third intermediate in the aqueous oxidation of the Ge-Ge bond of GeF3-GeH3 (a cluster model of germanium) by H2O2, 3 further explicit waters, etchant at 1 mol/L, multistep oxidation; at this point: with the bond broken and nothing in its place; ωB97M-V/SMD//B3LYP-D4; charge of the central Ge in Knizia's intrinsic atomic orbital scheme 1.01 e; intrinsic atomic orbital (IAO) charge of the departing germanium 0.83 e
intermediate in the aqueous cleavage of the Ge-Ge bond of Ge(GeH3)(OH)2-GeH3 (a cluster model of germanium) by water (helped by H3PO4), 3 further explicit waters, etchant at 1 mol/L, direct path with no adduct; at this point: with the bond broken and a new group on the center; ωB97M-V/SMD//B3LYP-D4; charge of the central Ge in Knizia's intrinsic atomic orbital scheme 1.33 e; intrinsic atomic orbital (IAO) charge of the departing germanium -0.36 e
second intermediate in the aqueous cleavage of the Ge-H bond of Ge(SiH3)F2-H (a cluster model of SiGe) by OH⁻, 3 further explicit waters, etchant at 1 mol/L, associative path; at this point: with the bond broken and a new group on the center; ωB97M-V/SMD//B3LYP-D4; charge of the central Ge in Knizia's intrinsic atomic orbital scheme 1.39 e; intrinsic atomic orbital (IAO) charge of the departing hydrogen -0.54 e; Wiberg bond order of the new Ge–O bond 0.84
3rd TS for Ge-Si cleavage with OH⁻(aq) as the etching species and the Ge(OH)3-SiH3 cluster standing in for SiGe, 3 further explicit waters, etchant at 1 mol/L, associative path; at this point: H transfer; ωB97M-V/SMD//B3LYP-D4; charge of the central Ge in Knizia's intrinsic atomic orbital scheme 1.74 e; intrinsic atomic orbital (IAO) charge of the departing silicon -0.04 e